At the r2SCAN+rVV10 level, TlInP2Se6 (P-1, no. 2) shows an elastic constant (C44) of 13.4 GPa, an elastic constant (C55) of 11.5 GPa, an elastic constant (C66) of 9.9 GPa, an elastic constant (C14) of -0.8 GPa, an elastic constant (C15) of 0.2 GPa and an elastic constant (C16) of -0.2 GPa.
According to r2SCAN+rVV10 shifted to the HSE06 gap, C10H18Cl3N2O5Tb (P-1, no. 2) has a refractive index at long wavelengths of 1.74, an electronic permittivity of 3.04, a refractive index at 589 nm of 1.79, a birefringence at long wavelengths of 0.290, a birefringence at 589 nm of 0.355 and a Abbe number of 19.
At the r2SCAN+rVV10 level, AuAsTe (Cm) shows a unscreened plasma energy of free electrons of 5.40 eV, a least unscreened plasma energy over polarisations of 4.22 eV, a lowest plasmon of 12.23 eV, a plasmonic quality −ε1/ε2 at 633 nm of 0.49, a sunlight absorbed by an opaque piece of 33 % and a daylight through a 10 nm film of 26 %.
At the r2SCAN level, Ca2CuAl4Ge2 (I4/mmm, no. 139) shows an electrons per atom (filled shells, Ge 4p) of 3.6 and a band centre from the Fermi level (filled shells, Ge 4p) of -3.16 eV.
At the r2SCAN level, Ti8N5 (P-4m2, no. 115) shows an interband ε2 (3 eV) of 12 and an interband ε2 (5 eV) of 8.3.
According to r2SCAN+rVV10, K7NbAs4 (Pmn21) has a hole mass (along a) of 3.2 m_e, a hole mass (along b) of 8.2 m_e and a hole mass (along c) of 15 m_e.
According to r2SCAN+rVV10, Ba2InAsS5 (Cmc2_1, no. 36) has an energy above hull of 50 meV/atom, a cohesive energy of 4.24 eV/atom and a density of 4.48 g/cm³.
According to r2SCAN+U+rVV10, Fe7Sb10O18Br8 (P-1, no. 2) has a mean Bader basin volume (Fe) of 10.8 Å³, a mean Bader basin volume (Sb) of 21.5 Å³, a mean Bader basin volume (O) of 13.8 Å³ and a mean Bader basin volume (Br) of 33.4 Å³.
According to r2SCAN+rVV10 shifted to the HSE06 gap, K2NaHTe (P4/mmm) has a refractive index at 589 nm (across c) of 2.13 and a refractive index at 589 nm (along c) of 2.01.
According to HSE06, FrRbCu2Te2 (Cm, no. 8) has a calculated band gap of 1.25 eV.
According to r2SCAN+rVV10, CHO (P-1, no. 2) has an electron mass (at 22° from b) of 2.6 m_e, an electron mass (at 8° from [01−1]) of 4.0 m_e and an electron mass (at 10° from the normal to the bc plane) of 7.9 m_e.
At the r2SCAN+rVV10 level, BiPoI (P3m1, no. 156) shows a mean Bader basin volume (Bi) of 28.3 Å³, a mean Bader basin volume (Po) of 43.5 Å³ and a mean Bader basin volume (I) of 45.8 Å³.